Computed values

| Crystal | Space group | System | Functional | Remark | Result |
|---|---|---|---|---|---|
| B1 aluminum nitride | - | +1.5% [001] uniaxial strain, lateral dimensions fixed | r2SCAN | - | hole mass (harmonic mean over directions) 0.616 m_e; energy relative to the unstrained cell 2.456 meV/atom; uniaxial stress, positive in tension 6.526 GPa |
| monoclinic C3Cl3N3 | C2/c | at 8 GPa | r2SCAN+D4 | - | hole mass (harmonic mean over directions) 1.231 m_e |
| double perovskite LiLa2NbO6 | - | - | optB88-vdW | doubtful | hole mass (harmonic mean over directions) 2.406 m_e |
| monoclinic C6H3Cl2NO2 | P2_1/m | - | PBEsol+D3 | doubtful | hole mass (harmonic mean over directions) 5.016 m_e |